First-principles data

According to r²SCAN, YbZn2(PO4)2 in P-1 has an on-site magnetic moment m_Yb of 0.16 Bohr magnetons. According to r2SCAN+U+rVV10, KYVBr6 in No. 163 has an on-site magnetic moment m_V of 2.60 Bohr magnetons. According to r²SCAN, Na5GdMo4O16 in No. 88 has an on-site magnetic moment m_Gd of 6.89 Bohr magnetons. At the r2SCAN+rVV10 level, CeYH2I4 in No. 187 shows an on-site magnetic moment m_Ce of 0.93 Bohr magnetons. According to r2SCAN+U, PaMo4O12 in I4/mmm has an on-site magnetic moment m_Pa of 0.16 Bohr magnetons and an on-site magnetic moment m_Mo of 0.75 Bohr magnetons. According to r²SCAN, Na3CrV3Se8 in R-3m has an on-site magnetic moment m_Cr of 2.99 Bohr magnetons and an on-site magnetic moment m_V of 1.73 Bohr magnetons. According to r2SCAN+U, CaFeV(P2O7)2 in No. 1 has an on-site magnetic moment m_Fe of 4.05 Bohr magnetons and an on-site magnetic moment m_V of -1.54 Bohr magnetons. At the r²SCAN level, CrZn12 in No. 139 shows an on-site magnetic moment m_Cr of 3.85 Bohr magnetons. At the r2SCAN+rVV10 level, GdBiI6 in C2 shows an on-site magnetic moment m_Gd of 7.01 Bohr magnetons. According to r²SCAN, Sc6MgZr3 in No. 11 has an on-site magnetic moment m_Mg of 0.04 Bohr magnetons. According to r2SCAN+U+rVV10, NiI3 in No. 12 has an on-site magnetic moment m_Ni of 1.46 Bohr magnetons. According to r²SCAN, Mn3Ni12In in P4/mmm has an on-site magnetic moment m_In of -0.03 Bohr magnetons. According to r²SCAN, GdTc2P2 in No. 139 has an on-site magnetic moment m_Gd of 7.09 Bohr magnetons and an on-site magnetic moment m_Tc of -0.04 Bohr magnetons. According to r²SCAN, Mn2Fe2IrPtAl2 in No. 115 has an on-site magnetic moment m_Ir of -0.03 Bohr magnetons and an on-site magnetic moment m_Pt of 0.05 Bohr magnetons. According to r²SCAN, ZrMn6Ge6 in No. 71 has an on-site magnetic moment m_Zr of -0.20 Bohr magnetons. At the r²SCAN level, Zr2MnFe in No. 225 shows an on-site magnetic moment m_Zr of -0.59 Bohr magnetons, an on-site magnetic moment m_Mn of 3.55 Bohr magnetons and an on-site magnetic moment m_Fe of 2.39 Bohr magnetons.